Ta<sub>5</sub>N<sub>6</sub> in P6<sub>3</sub>/mcm, Re<sub>i</sub> migration / optB86b-vdW on r²SCAN geometries (remark: not checked against measurements; a lower path may be missing; may be a little too low, as the path may rely on the cell's periodic images) / activation energy for migration within the (001) plane 3.73 eV / upper bound on the 3D migration barrier 5.37 eV / highest saddle-point energy along the Re diffusion path relative to bulk Re 7.90 eV
Si<sub>3</sub>H<sub>8</sub>* → SiH<sub>3</sub>SiHSiH<sub>3</sub>* + H* on Br-precovered, Si-terminated TaSi<sub>2</sub>(10-12) (7.9 Br/nm²), 1.53 nm² surface supercell / harmonic transition-state theory on RPBE//rev-vdW-DF2 (remark: the surface itself rearranges; an adsorbed state may be short-lived; it may split as it lands; the layer has a lower arrangement that the search missed; the layer rearranges into a higher form than its reference, and a lower one may exist; may include a further rebuilding of the surface; only an estimate, as no saddle converged; the reactant is unbound in this method, so this means little) / log10 k<sub>fwd</sub> (s⁻¹) at 200 °C -17.3 / log10 k<sub>fwd</sub> (s⁻¹) at 300 °C -12.3 / log10 k<sub>fwd</sub> (s⁻¹) at 400 °C -8.8
wurtzite CdSe in P63mc, Bi on Cd's site, with the pure elements as reservoirs / rev-vdW-DF2 with HSE06 band edges (remark: not checked against measurements) / formation energy for E<sub>F</sub> in the middle of the band gap 0.97 eV / stable charge state q at midgap E<sub>F</sub> 1 e
Si(110) slab with H atoms on the remaining surface sites, band of the bend of SiH bonded to three Si (4 modes per cell) beside the reacting site before the step SiH2Cl2(g) → SiHCl2* + H* (at two bonded surface atoms (bare Si and bare Si)), 1.3 nm² supercell / r²SCAN+rVV10 (remark: not checked against measurements) / IR intensity per cell from the dynamic dipole normal to the surface 2.5 km/mol
Ru(Me-amd)2(CO)2 adsorbed on Ru(0001) precovered with 5.0 H per nm², 1.59 nm² cell, Me-amd: N,N'-dimethylacetamidinate / optB88-vdW//rev-vdW-DF2 (remark: the same calculation in rev-vdW-DF2 missed its lab check on clean surfaces; the search may have missed a lower arrangement of the layer) / surface binding energy of the adsorbate, E<sub>b</sub> (negative if bound) -4.43 eV / adsorption energy penalty vs. the clean surface (positive = weaker binding) 0.18 eV
CH3CH2I adsorbed on Rh(111) precovered with 1.9 (Cp) per nm², 1.57 nm² cell / optB88-vdW//rev-vdW-DF2 (remark: the same calculation in rev-vdW-DF2 missed its lab check on clean surfaces; the clean surface's cell may differ in width) / adsorption energy penalty vs. the clean surface (positive = weaker binding) 0.17 eV
reaction SiCl4* → SiCl3* + Cl* on Ni-terminated δ-Ni2Si(100) (axes b < a < c) precovered with 5.7 Cl per nm², 1.05 nm² surface supercell / harmonic transition-state theory on r²SCAN+rVV10//rev-vdW-DF2 (remark: the same calculation in rev-vdW-DF2 missed its lab check on clean surfaces' barriers; DFT didn't follow the whole path; may be too fast, as any rise to the separated fragments isn't counted) / log10 k<sub>fwd</sub> (s⁻¹) at 200 °C 3.7 / log10 k<sub>fwd</sub> (s⁻¹) at 300 °C 5.2 / log10 k<sub>fwd</sub> (s⁻¹) at 400 °C 6.2
intermediate in the aqueous cleavage of the Si-O bond of Si(OH)3-OH by F⁻, 2 further explicit waters, etchant at 1 mol/L, associative path; at this point: adduct / B3LYP-D4/C-PCM / r(Si–O_leaving) 1.743 Å / length of the new Si-F bond 1.772 Å / angle θ between the newly formed bond and the bond to the leaving group (LG) 178 degrees